Calculated properties

Calculations on a substitutional vanadium impurity at the Al site in AlN (charge 0, spin 1, about C3v symmetry, nucleus: Al with 4 N at 1.88 to 1.90 Å, 3.12 Å from the atom with the most spin, mean of 3 alike) with DD-PBE0 on HSE06 geometries yield a quadrupole coupling constant C_Q(²⁷Al) of 1.90 MHz and a Voronoi atomic spin population ρ of 0.005 electrons. Calculations on the (V_{Al} + Y_{Al}) complex in corundum (Al2O3) (charge 0, spin 1/2, about C1 symmetry, nucleus: Al with 6 O at 1.83 to 1.98 Å, 1.98 Å from the atom with the most spin) with PBEsol on HSE06 geometries (remark: a lower, rearranged state exists) yield a quadrupole coupling constant C_Q(²⁷Al) of 4.06 MHz and a Voronoi atomic spin population ρ of -0.004 electrons.